{"formula": "Ir(acac)(CO)2 adsorbed on Ir(111) precovered with 6.2 CH3 per nm²", "case": "1.61 nm² cell, acac: acetylacetonate", "xc": "RPBE//rev-vdW-DF2", "remark": "a rough estimate, and no saddle; the path's top lies elsewhere", "ΔE_pen of the molecule through the layer, relative to the free gas-phase molecule [eV]": 2.26}